[r2SCAN] InGaZnO4 (R3m), [11-20], [1-100] shear strain component = +1.5%: electron effective mass = 0.22 m₀ [measured: unstrained InGaZnO4 (amorphous): electron mass = 0.34 m_e]
[r2SCAN] Pt3PdFe4 (P4mm): calculated energy band gap = 0.00 eV
[rVV10] C6H8Cl2N2Ni (P2/c): lowest zone-centre optic mode frequency (negative when imaginary) = 33.50 1/cm
[PBEsol] Mo2IrCo2Pt3 (Pmm2): near-Fermi-level density of states (DOS, window half-width ≈ 0.2 eV) = 1.045 states/eV per atom, spin polarization near the Fermi level = -10.83 %, G_H = 118.2 GPa, E_VRH = 310.9 GPa, largest on-site spin moment = 1.555 μB, ν_VRH = 0.315
[PBEsol] ScNi2Zn (P4/mmm), using the TiNi2Zn cell parameters: C13 = 164.4 GPa, C33 = 252.3 GPa, C44 = 82.28 GPa, ν_VRH = 0.381
[TASK] InSiS3 (P-31m) (remark: doubtful): electron effective mass = 0.31 m₀
[CHGNet 0.3.0 (machine-learned potential)] γ′-TiCo3, uniaxial [111] strain of +0.8%: elastic strain energy = 0.336 meV per atom, axial stress under uniaxial loading (tensile positive) = 1.123 GPa
[rev-vdW-DF2] C6H13ClN2 (Cmc21): electron effective mass = 1.19 m₀